Calculated properties

With r2SCAN, we obtain for tetragonal MgZr<sub>2</sub>Ni (#99) a plasma energy of 4.05 eV, a v<sub>F</sub>,rms of 4.21 ×10⁵ m/s, a λ × ρ<sub>0</sub> of 13.7 ×10⁻¹⁶ Ω m², a smallest intraband plasma frequency of 3.66 eV, a largest principal plasma frequency of 4.24 eV and a ρ<sub>0λ</sub> along the best axis of 12.6 ×10⁻¹⁶ Ω m².
Calculations on orthorhombic LaIr<sub>2</sub>Si<sub>4</sub> (#62) with r2SCAN yield a plasma energy of 3.02 eV, a v<sub>F</sub>,rms of 5.46 ×10⁵ m/s, a λ × ρ<sub>0</sub> of 30.3 ×10⁻¹⁶ Ω m², a smallest intraband plasma frequency of 1.64 eV, a largest principal plasma frequency of 4.50 eV and a ρ<sub>0λ</sub> along the best axis of 14.0 ×10⁻¹⁶ Ω m².
With r2SCAN, we obtain for monoclinic NiAuZn (#11) a plasma energy of 5.56 eV, a v<sub>F</sub>,rms of 6.08 ×10⁵ m/s, a λ × ρ<sub>0</sub> of 10.4 ×10⁻¹⁶ Ω m², a smallest intraband plasma frequency of 5.20 eV, a largest principal plasma frequency of 6.02 eV and a ρ<sub>0λ</sub> along the best axis of 9.08 ×10⁻¹⁶ Ω m².
With r2SCAN, we obtain for Sr2MgZn5 (Cmcm) a plasma energy of 3.78 eV, a v<sub>F</sub>,rms of 4.70 ×10⁵ m/s, a λ × ρ<sub>0</sub> of 17.4 ×10⁻¹⁶ Ω m², a smallest intraband plasma frequency of 2.94 eV, a largest principal plasma frequency of 4.34 eV and a ρ<sub>0λ</sub> along the best axis of 13.5 ×10⁻¹⁶ Ω m².
Calculations on CaAgAu2Zn2 (P-3m1) with r2SCAN yield a plasma energy of 6.12 eV, a v<sub>F</sub>,rms of 9.17 ×10⁵ m/s, a λ × ρ<sub>0</sub> of 12.8 ×10⁻¹⁶ Ω m², a smallest intraband plasma frequency of 4.64 eV, a largest principal plasma frequency of 6.74 eV and a ρ<sub>0λ</sub> along the best axis of 10.8 ×10⁻¹⁶ Ω m².
Calculations on CaScZn4 (Pmmm) with r2SCAN yield a plasma energy of 4.78 eV, a v<sub>F</sub>,rms of 5.96 ×10⁵ m/s, a λ × ρ<sub>0</sub> of 13.7 ×10⁻¹⁶ Ω m², a smallest intraband plasma frequency of 3.76 eV, a largest principal plasma frequency of 6.15 eV and a ρ<sub>0λ</sub> along the best axis of 8.84 ×10⁻¹⁶ Ω m².
With r2SCAN, we obtain for Ca2Ru2Rh3B4 (Fmmm) a plasma energy of 3.23 eV, a v<sub>F</sub>,rms of 3.36 ×10⁵ m/s, a λ × ρ<sub>0</sub> of 17.5 ×10⁻¹⁶ Ω m², a smallest intraband plasma frequency of 2.60 eV, a largest principal plasma frequency of 3.72 eV and a ρ<sub>0λ</sub> along the best axis of 14.6 ×10⁻¹⁶ Ω m².
Calculations on tetragonal SrPt<sub>2</sub>Cd<sub>4</sub> (#136) with r2SCAN yield a plasma energy of 5.33 eV, a v<sub>F</sub>,rms of 8.59 ×10⁵ m/s, a λ × ρ<sub>0</sub> of 15.5 ×10⁻¹⁶ Ω m², a smallest intraband plasma frequency of 4.89 eV, a largest principal plasma frequency of 6.13 eV and a ρ<sub>0λ</sub> along the best axis of 11.6 ×10⁻¹⁶ Ω m².
Calculations on hexagonal Th<sub>6</sub>CoTl<sub>2</sub> (#189) with r2SCAN yield a plasma energy of 3.68 eV, a v<sub>F</sub>,rms of 3.71 ×10⁵ m/s, a λ × ρ<sub>0</sub> of 14.4 ×10⁻¹⁶ Ω m², a smallest intraband plasma frequency of 2.79 eV, a largest principal plasma frequency of 5.02 eV and a ρ<sub>0λ</sub> along the best axis of 7.79 ×10⁻¹⁶ Ω m².
Calculations on hexagonal YPd<sub>6</sub>Ge<sub>4</sub> (#187) with r2SCAN yield a plasma energy of 3.08 eV, a v<sub>F</sub>,rms of 4.02 ×10⁵ m/s, a λ × ρ<sub>0</sub> of 24.1 ×10⁻¹⁶ Ω m², a smallest intraband plasma frequency of 2.92 eV, a largest principal plasma frequency of 3.38 eV and a ρ<sub>0λ</sub> along the best axis of 18.1 ×10⁻¹⁶ Ω m².
Calculations on trigonal CsCaMn<sub>2</sub>Br<sub>8</sub> (#147) with r²SCAN+U+rVV10 yield a plasma energy of 0.81 eV, a v<sub>F</sub>,rms of 1.00 ×10⁵ m/s, a λ × ρ<sub>0</sub> of 83.2 ×10⁻¹⁶ Ω m², a smallest intraband plasma frequency of 0.73 eV, a largest principal plasma frequency of 0.84 eV and a ρ<sub>0λ</sub> along the best axis of 78.4 ×10⁻¹⁶ Ω m².
With r2SCAN, we obtain for orthorhombic Ba<sub>2</sub>NiSn<sub>3</sub> (#69) a plasma energy of 2.54 eV, a v<sub>F</sub>,rms of 3.60 ×10⁵ m/s, a λ × ρ<sub>0</sub> of 30.2 ×10⁻¹⁶ Ω m², a smallest intraband plasma frequency of 1.40 eV, a largest principal plasma frequency of 3.04 eV and a ρ<sub>0λ</sub> along the best axis of 22.2 ×10⁻¹⁶ Ω m².
Calculations on LaAg2 (Cmcm) with r2SCAN yield a plasma energy of 4.24 eV, a v<sub>F</sub>,rms of 5.34 ×10⁵ m/s, a λ × ρ<sub>0</sub> of 15.6 ×10⁻¹⁶ Ω m², a smallest intraband plasma frequency of 3.72 eV, a largest principal plasma frequency of 4.76 eV and a ρ<sub>0λ</sub> along the best axis of 13.3 ×10⁻¹⁶ Ω m².
Calculations on monoclinic Sc<sub>6</sub>O<sub>5</sub>N (#12) with r2SCAN yield a plasma energy of 5.17 eV, a v<sub>F</sub>,rms of 5.88 ×10⁵ m/s, a λ × ρ<sub>0</sub> of 11.3 ×10⁻¹⁶ Ω m², a smallest intraband plasma frequency of 4.55 eV, a largest principal plasma frequency of 5.62 eV and a ρ<sub>0λ</sub> along the best axis of 9.90 ×10⁻¹⁶ Ω m².
Calculations on orthorhombic Y<sub>3</sub>Ni<sub>3</sub>Zn<sub>8</sub> (#71) with r2SCAN yield a plasma energy of 3.72 eV, a v<sub>F</sub>,rms of 4.35 ×10⁵ m/s, a λ × ρ<sub>0</sub> of 16.2 ×10⁻¹⁶ Ω m², a smallest intraband plasma frequency of 2.92 eV, a largest principal plasma frequency of 4.47 eV and a ρ<sub>0λ</sub> along the best axis of 11.2 ×10⁻¹⁶ Ω m².
With r2SCAN, we obtain for tetragonal HfZnGe<sub>2</sub> (#129) a plasma energy of 2.92 eV, a v<sub>F</sub>,rms of 6.29 ×10⁵ m/s, a λ × ρ<sub>0</sub> of 40.6 ×10⁻¹⁶ Ω m², a smallest intraband plasma frequency of 1.73 eV, a largest principal plasma frequency of 3.36 eV and a ρ<sub>0λ</sub> along the best axis of 32.0 ×10⁻¹⁶ Ω m².